Calculated properties

- Zr2VReGe2 (P-4m2): r2SCAN lowest ω_opt(Γ) (< 0 if imaginary) 45.67 cm^-1
- scandium tantalum carbide (ScTaC2) (#59), -1% uniaxial strain along [100]: r2SCAN atomic volume 12 A^3/atom
- ordered Mo0.5W0.5 (#129): PET-OMat-S (machine-learned potential) atomic volume 16 A^3/atom
- Ni3Au4 (I4/mmm), spins alternating (110) planes: r2SCAN (remark: doubtful: it includes the strain energy of another functional's geometry) energy with respect to the ferromagnetically initialized state 44.49 meV per Ni atom